At the DFT-PBE level, CuAu-ordered In₀.₅Ga₀.₅Sb (-1.5% biaxial strain parallel to (110)) shows an energy relative to the unstrained cell of 3.026 meV/atom and a mean in-plane stress, positive in tension of -0.987 GPa.
According to DFT-PBEsol, monoclinic Cs₂HgCl₄ (space group P2₁) (-0.8% biaxial strain parallel to (010)) has an energy relative to the unstrained cell of 0.421 meV/atom and a mean in-plane stress, positive in tension of -0.151 GPa.
At the MACE-MPA-0 (machine-learned potential) level, Hf3Ni2Si3 (space group Cmcm) (+1% biaxial strain in the (001) plane) shows an energy relative to the unstrained cell of 2.851 meV/atom and a mean in-plane stress, positive in tension of 2.945 GPa.
At the SevenNet-0 (machine-learned potential) level, trigonal ordered Ge₀.₅Si₂Sn₀.₅C₂ (space group P3m1) (under biaxial strain of +1.6% in the (112̄0) plane, other dimensions fixed) shows an energy relative to the unstrained cell of 7.233 meV/atom and a mean in-plane stress, positive in tension of 5.219 GPa.
At the Tersoff (force field) level, orthorhombic tridymite (SiO2) (space group C2221) (+2% uniaxial strain along [010]) shows an energy relative to the unstrained cell of 1.799 meV/atom and a uniaxial stress, positive in tension of 1.889 GPa.
According to PET-OMAD-S (machine-learned potential), TiHfCN (space group P4/mmm) (+1% biaxial strain in the (001) plane) has an energy relative to the unstrained cell of 4.206 meV/atom and a mean in-plane stress, positive in tension of 6.068 GPa.
According to rVV10, cubic Na₂PtH₆ (space group Fm3̄m) (+3% biaxial strain parallel to (001)) has an energy relative to the unstrained cell of 2.594 meV/atom and a mean in-plane stress, positive in tension of 1.377 GPa.
At the PET-OMat-S (machine-learned potential) level, trigonal HfZrTiN₃ (space group P3m1) (+1.6% axial strain in the [112̄0] direction) shows an energy relative to the unstrained cell of 2.880 meV/atom and a uniaxial stress, positive in tension of 5.127 GPa.
At the PET-OMAD-S (machine-learned potential) level, orthorhombic ordered Ta₀.₄Nb₀.₆C (space group Immm) (+0.75% axial strain in the [100] direction) shows an energy relative to the unstrained cell of 0.610 meV/atom and a uniaxial stress, positive in tension of 2.321 GPa.
According to Tersoff (force field), SiGe (space group P63/mmc) (+1.2% uniaxial strain along [11-20]) has an energy relative to the unstrained cell of 1.371 meV/atom and a uniaxial stress, positive in tension of 1.730 GPa.
According to rigid-ion Morse (force field), cubic SrTiO₃ (space group Pm3̄m) (-0.75% biaxial strain parallel to (111)) has an energy relative to the unstrained cell of 1.637 meV/atom and a mean in-plane stress, positive in tension of -2.935 GPa.
At the MACE-MPA-0 (machine-learned potential) level, BaSr2Ti3O9 (space group P-3m1) (-1% biaxial strain in the (0001) plane) shows an energy relative to the unstrained cell of 2.934 meV/atom and a mean in-plane stress, positive in tension of -3.798 GPa.
According to PET-OMat-S (machine-learned potential), trigonal Ti₃Mo₃C₂N₄ (space group P3̄m1) (+2.4% shear, axes [112̄0] and [11̄00]) has an energy relative to the unstrained cell of 2.696 meV/atom and a shear stress of 3.541 GPa.
At the rigid-ion Morse (force field) level, rhombohedral ordered ZnSn₀.₅Si₀.₅O₃ (space group R3) (+1% biaxial strain parallel to (112̄0)) shows an energy relative to the unstrained cell of 2.220 meV/atom and a mean in-plane stress, positive in tension of 3.560 GPa.
According to PET-OMAD-S (machine-learned potential), SnPbZrTiO6 (space group Imm2) (+2.4% biaxial strain in the (001) plane, other dimensions held) has an energy relative to the unstrained cell of 13.99 meV/atom and a mean in-plane stress, positive in tension of 6.612 GPa.
According to PET-OMat-S (machine-learned potential), tetragonal KGdCr₂O₆ (space group P4/mmm) (under biaxial strain of -4.5% in the (001) plane, other dimensions fixed) has an energy relative to the unstrained cell of 54.76 meV/atom and a mean in-plane stress, positive in tension of -19.51 GPa.
According to PBE+D3, LiAgClBr (space group P4/mmm) (-2.4% biaxial strain in the (100) plane) has an energy relative to the unstrained cell of 4.647 meV/atom and a mean in-plane stress, positive in tension of -1.490 GPa.
According to DFT-r2SCAN, rutile (TiO₂) (+1.2% biaxial strain parallel to (001)) has an energy relative to the unstrained cell of 2.974 meV/atom and a mean in-plane stress, positive in tension of 4.394 GPa.
At the SevenNet-0+D3(BJ) (machine-learned potential) level, monoclinic ordered CuIn₀.₅Al₀.₅O₂ (space group P2/m) (+0.75% axial strain in the [010] direction) shows an energy relative to the unstrained cell of 0.305 meV/atom and a uniaxial stress, positive in tension of 1.073 GPa.
According to DFT (LDA), AlSiGeTaO8 (space group I-4m2) (-0.5% biaxial strain in the (001) plane) has an energy relative to the unstrained cell of 0.836 meV/atom and a mean in-plane stress, positive in tension of -2.345 GPa.
According to PBE+D3(BJ), InGa7Se8 (space group P3m1) (-1.5% biaxial strain in the (0001) plane) has an energy relative to the unstrained cell of 3.855 meV/atom and a mean in-plane stress, positive in tension of -1.664 GPa.
At the SevenNet-l3i5 (machine-learned potential) level, monoclinic TaSbO₅ (space group Pm) (-1.5% biaxial strain parallel to (001)) (remark: doubtful) shows an energy relative to the unstrained cell of 7.919 meV/atom and a mean in-plane stress, positive in tension of -5.702 GPa.
At the DFT-PBE level, monoclinic YGaAlN₃ (space group Cm) (-1.5% axial strain in the [001] direction) shows an energy relative to the unstrained cell of 1.746 meV/atom and a uniaxial stress, positive in tension of -2.699 GPa.
According to PET-MAD-S 1.6 (machine-learned potential), trigonal K₂PtC₂ (space group P3̄m1) (+1.8% shear, axes [112̄0] and [11̄00]) has an energy relative to the unstrained cell of 0.255 meV/atom and a shear stress of 0.199 GPa.